Simulation summary

When Zr$_3$Te$_2$S$_2$Cl$_4$ [P2, monoclinic] is calculated with HSEsol, the formation energy is -1.6 eV per atom.
We ran HSE06 on BaAg2PbS3 [R3m] and found that its formation energy is -0.9 eV per atom.
When NaReO4 [I41/a] is calculated with optB86b-vdW, the formation energy is -2.0 eV per atom. Measurements on it find a formation enthalpy of -1042 kJ/mol (298.15 K).
When V$_2$Ir$_7$ [Cmmm, orthorhombic] is calculated with PBE, the formation energy is -0.4 eV per atom.
We ran r²SCAN+rVV10 on BaAu$_2$Te$_2$ [Pnma, orthorhombic] and found that its formation energy is -0.8 eV per atom.
When Ba2Mn3As4 [Imm2] is calculated with r²SCAN, the formation energy is -1.0 eV per atom.
We ran r²SCAN+U on Li2MnSiO4 [P1] and found that its formation energy is -2.6 eV per atom.
We ran r²SCAN on Na2AgI4 [Cm] and found that its formation energy is -0.9 eV per atom.
We ran r²SCAN on lithium aluminum telluride [Pna2$_1$, orthorhombic] and found that its formation energy is -0.9 eV per atom.
When Re7CoN2 [C2/m] is calculated with r²SCAN, the formation energy is 0.0 eV per atom.
When Si2SeS3 [P2221] is calculated with r²SCANh, the formation energy is -0.7 eV per atom.
We ran r²SCAN on lanthanum gallate [Imma, orthorhombic] and found that its formation energy is -3.0 eV per atom.